Calculated properties

## oxygen chemisorbed on a one-atom-thick molybdenum overlayer on rhodium on the (0001) face of osmium
r2SCAN (VASP, free layers: 3, k points: 12, layers: 7) results
oxygen adsorption energy (θ = 1/4 ML): -4.36 eV
ΔE<sub>ads</sub>(O, 1/4 → 1/2 ML): -4.31 eV
O adsorption energy (θ = 1/2 → 1 ML): -3.81 eV

## chemisorbed oxygen on Ti(0001) dosed at 450 K with 4.33 L of O<sub>2</sub>
kinetic Monte Carlo on BEEF-vdW (VASP) results
O coverage: 0.48 ML

## O on Pt/Cu/Pt(111) (ε = -1%)
the mean of r2SCAN and BEEF-vdW results
oxygen adsorption energy (θ = 1/4 ML): -0.68 eV
ΔE<sub>ads</sub>(O, 1/4 → 1/2 ML): -0.1 eV
ΔE for exchanging the top two layers in the presence of oxygen: -0.14 eV per atom

## Cu Σ5(310) GB + 3 O_i (sites 1, 2, 3)
PET-MAD (a learned potential) results
E<sub>seg</sub> per defect: -1.08 eV
γ<sub>GB</sub>: -1.62 J m⁻²
excess free volume: 1.51 Å